Simulation summary

When a 2D sheet of ScSbSe3 (-0.8% equibiaxial in-plane strain) is calculated with PET-OMAD-S (machine-learned potential), the softest optical mode frequency at q = 0 (negative if unstable) is 55.88 cm^-1. We ran EAM (force field) on FePt3Ni12 intermetallic (space group P4/mmm, tetragonal) and found that its softest optical mode frequency at q = 0 (negative if unstable) is 63.61 cm^-1. When Na2LiRhH6 (space group P-3m1) is calculated with MACE-MPA-0 (machine-learned potential), the softest optical mode frequency at q = 0 (negative if unstable) is 47.55 cm^-1. We ran EAM (force field) on Fe5Co2Pd (space group R3m) and found that its softest optical mode frequency at q = 0 (negative if unstable) is 116.5 cm^-1.